Calculated properties

When Rh3In2Sn2 (R-3m) is calculated with r²SCAN, the Re(ε) at 633 nm is -3.7 and the imaginary permittivity ε″ at 633 nm is 16. When monoclinic Zn₉Ni₃Zr (C2/m, No. 12) is calculated with r²SCAN, the Re(ε) at 633 nm is -4.2 and the imaginary permittivity ε″ at 633 nm is 17. We ran r²SCAN on tetragonal AlMoNb₁₄ (P4/mmm, No. 123) and found that its Re(ε) at 633 nm is -11 and its imaginary permittivity ε″ at 633 nm is 21. We ran r²SCAN on monoclinic Sc₅YAs₆ (C2/m, No. 12) and found that its Re(ε) at 633 nm is 8.7 and its imaginary permittivity ε″ at 633 nm is 14. We ran r²SCAN on monoclinic Pt₄RhTa (C2/m, No. 12) and found that its Re(ε) at 633 nm is -3.5 and its imaginary permittivity ε″ at 633 nm is 28. We ran r²SCAN on La3Mg9Ag2 (Immm) and found that its Re(ε) at 633 nm is -12 and its imaginary permittivity ε″ at 633 nm is 16. We ran r²SCAN on tetragonal InMg₃ (I4/mmm, No. 139) and found that its Re(ε) at 633 nm is -33 and its imaginary permittivity ε″ at 633 nm is 15. We ran r²SCAN on tetragonal In₅AgCa₂ (I4/mmm, No. 139) and found that its Re(ε) at 633 nm is -24 and its imaginary permittivity ε″ at 633 nm is 16.